When rhombohedral barium hafnium sulfide (space group R-3c) is calculated with r²SCAN (remark: doubtful), the hole mass (harmonic mean over directions) is 0.371 m_e.
We ran r²SCAN on tetragonal AuAg2Sn (space group P4/mmm) and found that its lattice constant a is 4.153 Å and its lattice constant c is 4.382 Å.
When monoclinic HgIn2PbCl4 (space group C2/m) is calculated with PBEsol (remark: doubtful: it relaxed to a cell whose proportions differ from the given one's by over 8%; without LO-TO splitting), the top optical phonon is 198 cm-1.
When tetragonal Pt8Pd (space group I4/mmm) is calculated with PBEsol, the theoretical band gap is 0.0 eV.
When rhombohedral Fe2CoNi2 (space group R-3m) is calculated with r²SCAN, the volume is 11 Å³/atom.
When a neutral Ag_Ca center in tetragonal Ca2LaAgF8 (space group I4/mmm) (24-atom supercell) is calculated with r²SCAN, the net spin moment of the cell is 1 μB and the largest spin moment on one atom is 0.272 μB.
When Sc6BiSe3 (space group P21/m) is calculated with r2SCAN+rVV10, the volume is 22 Å³/atom.
We ran HSE06 on a Br_O center (4-fold site) in orthorhombic zinc orthovanadate (space group Cmce) (1-in-16 replacement) (remark: doubtful: it includes the strain energy of another functional's geometry) and found that its substitution energy is 3.0 eV.
When the (100) tetragonal SrCuPtGe2 surface (space group I-4m2) (12.9-Å-thick slab) is calculated with PBEsol, the theoretical band gap is 0.0 eV.
When a Sb_Bi center in orthorhombic Sc4ZrNi2Bi (space group Fmmm) (1-in-4 replacement) is calculated with PBEsol, the substitution energy is -0.7 eV.
When the (100) layered perovskite NaLaTiO4 surface (3.7-Å-thick slab) is calculated with r²SCAN, the electron affinity is 1.9 eV.
When a Ge_As center (next to 4 In) in triclinic In3GaPAs3 (space group P1) (1-in-12 replacement) is calculated with HSE06 (remark: doubtful: it includes the strain energy of another functional's geometry), the substitution energy is 1.9 eV.